Calculated properties

HSE06 hybrid DFT run on BaSr2O3 (Immm), (100) surface, 5.5 Å film finished: calculated lowest direct band-gap energy E_dir = 1.987 eV
HSE06 hybrid DFT run on Mg2Cd3STe4 (Imm2) finished: calculated lowest direct band-gap energy E_dir = 1.818 eV
EV93 run on monoclinic Sb2S3 (P21/m, No. 11), two-dimensional crystal, 1 ML finished: calculated lowest direct band-gap energy E_dir = 1.307 eV; vs lab value: bulk Sb2S3 (Pnma): smallest direct gap 1.72 eV (single crystal, direct, optical absorption)
HISS run on (010) monoclinic GaZnCuSe3 surface (Cm, No. 8), 7.9-Å-thick slab finished: calculated lowest direct band-gap energy E_dir = 2.789 eV
HSEsol run on (101) tetragonal Rb2PoCl6 surface (I4/m, No. 87), 17.9-Å-thick slab finished: calculated lowest direct band-gap energy E_dir = 4.358 eV
HISS+SOC run on monoclinic ZrSnBr6 (C2/m, No. 12), two-dimensional crystal, 2-layer slab finished: calculated lowest direct band-gap energy E_dir = 2.971 eV
HSE12 run on (110) orthorhombic SnCuScS3 surface (Cmc21, No. 36), 7.2-Å-thick slab finished: calculated lowest direct band-gap energy E_dir = 2.550 eV
r2SCAN meta-GGA run on MgCd2Hg2S5 (I-4m2) finished: calculated lowest direct band-gap energy E_dir = 1.132 eV